{"compound": "cubic HfCs2I6", "space_group": "Fm-3m, No. 225", "system": "(110) biaxial strain, ε = +1%", "method": "RPBE", "elastic strain energy [meV per atom]": 0.208, "average of the two in-plane principal stresses (tension taken as positive) [GPa]": 0.070}
{"compound": "monoclinic Zn4CdMgO6", "space_group": "P2/m, No. 10", "system": "(001) biaxial strain, ε = -0.8%", "method": "PBEsol", "elastic strain energy [meV per atom]": 1.364, "average of the two in-plane principal stresses (tension taken as positive) [GPa]": -2.451}